First-principles data

formula; space group; case; theory; result
Y2Rh2PbSi; Imma; -; HSE; "average DOS within approximately ±0.4 eV of the Fermi level 0.426 states/eV per atom; GH 50.23 GPa; Young's modulus E in the Hill approximation 127.0 GPa; Γ-point frequency of the computational cell's topmost phonon branch 314.0 1/cm; excess enthalpy over a mechanical mixture of P4/nmm YRhSi and P4/nmm YRhPb 59.70 meV per atom; Poisson's ratio (Voigt–Reuss–Hill average) 0.265"
LaSi3Ge2; Imm2; -; r2SCAN+rVV10; average DOS within approximately ±0.4 eV of the Fermi level 0.414 states/eV per atom
Y6Pd2LiAg3; I4mm; -; r2SCAN+SOC; average DOS within approximately ±0.4 eV of the Fermi level 0.686 states/eV per atom
Mo2IrRh; P4/mmm; -; optPBE-vdW; "average DOS within approximately ±0.4 eV of the Fermi level 0.671 states/eV per atom; excess enthalpy over a mechanical mixture of P4/mmm MoIr and P4/mmm MoRh -6.267 meV per atom"
PtCo2NiGe2; Pmm2; -; r²SCAN; "average DOS within approximately ±0.4 eV of the Fermi level 0.582 states/eV per atom; degree of spin polarisation around EF -56.51 %; largest atomic spin magnetic moment 1.701 μ_B"
Sc2AsN; P4/mmm; -; HSE; average DOS within approximately ±0.4 eV of the Fermi level 0.040 states/eV per atom
RuIrO4; Cmmm; -; MN15-L; average DOS within approximately ±0.4 eV of the Fermi level 0.431 states/eV per atom
Rh3Cu6InSn2; C2/m; applied [010]–[100] shear of +3%; HSE; "average DOS within approximately ±0.4 eV of the Fermi level 0.323 states/eV per atom; energy relative to the unstrained structure 2.387 meV per atom; shear component of the stress tensor 1.758 GPa"
Cd3Ir2Ag; P4/mmm; -; r²SCAN; "average DOS within approximately ±0.4 eV of the Fermi level 0.436 states/eV per atom; Γ-point frequency of the computational cell's topmost phonon branch 189.7 1/cm"
hexagonal PtPb; -; -; r2SCAN+SOC; average DOS within approximately ±0.4 eV of the Fermi level 0.467 states/eV per atom
NbAl5; R-3c; -; HISS; average DOS within approximately ±0.4 eV of the Fermi level 0.194 states/eV per atom
Sr4InGa5Si2; Imm2; -; HSE; average DOS within approximately ±0.4 eV of the Fermi level 0.297 states/eV per atom
Al2B5N6P; R3m; -; TM; average DOS within approximately ±0.4 eV of the Fermi level 0.039 states/eV per atom
Sr2AgAuBi2; Cm; -; vdW-DF-cx; average DOS within approximately ±0.4 eV of the Fermi level 0.103 states/eV per atom
AlB2-type VB2; -; -; v2-sregTM; average DOS within approximately ±0.4 eV of the Fermi level 0.392 states/eV per atom
Ti2Ga3B; Imm2; -; GGA-PBEsol; "average DOS within approximately ±0.4 eV of the Fermi level 0.337 states/eV per atom; Γ-point frequency of the computational cell's topmost phonon branch 603.3 1/cm"